DFT results

Task: estimate the PBE+D3(BJ) result for W2Mo2Se7Te (space group Pm) (-2% biaxial strain in the (001) plane).
Answer: average volume per atom 19.7 Å3/atom

Q: What does GGA-PBE give for Sr2SnPbO6 (space group P4/mmm) (at 4 GPa)?
A: The average volume per atom is 14.3 Å3/atom.